Computed values

Task: estimate the rev-vdW-DF2 result for the surface reaction H2O(ads) → OH(ads) + H(ads) on Cp-covered Rh(211) (1.7 Cp nm⁻²) (lateral cell area: 1.78 nm²) (remark: not checked against measurements; the search may have missed a lower arrangement of the layer).
Answer: reaction energy (each species adsorbed separately) -0.50 eV

Task: estimate the RPBE//rev-vdW-DF2 result for the elementary step SiH3Cl* → SiH3* + Cl* on Mo3Si(110) (Si termination) with N(CH3)2 pre-adsorbed at 3.7 per nm² (lateral cell area: 1.35 nm²) (remark: not checked against measurements; an adsorbed state may be short-lived; the layer rearranges into a higher form than its reference, and a lower one may exist; the search may have missed a lower arrangement of the layer).
Answer: reaction energy (each species adsorbed separately) 0.95 eV

Task: estimate the optB88-vdW//rev-vdW-DF2 result for Mo(acac)2* → Mo(CH3C(O)CHC(CH2)O)(acac)* + H* on Mo(111) (acac: acetylacetonate) (remark: this method puts whole depositions too far uphill).
Answer: reaction energy (each species adsorbed separately) -0.26 eV

Task: estimate the HSE06-D3(BJ)//r2SCAN+rVV10 with a ωB97M-V cluster correction result for the etch step (*Ge)GeF3 + Br(g) → *Ge• + GeBrF3(g) (Br• breaking the last Ge-Ge back bond; once the site has reacted with 2 F2) on mono-F-terminated Ge(100)-(2×1) (one F bonded to each dimer atom) (A = 1.28 nm² per surface cell) (remark: not checked against measurements; other bonds change too; without the halogen atom's spin-orbit coupling).
Answer: reaction energy (from the separated reactants to the separated products) -0.91 eV and reaction energy (from the separated reactants to the adsorbed products, before desorption) -1.58 eV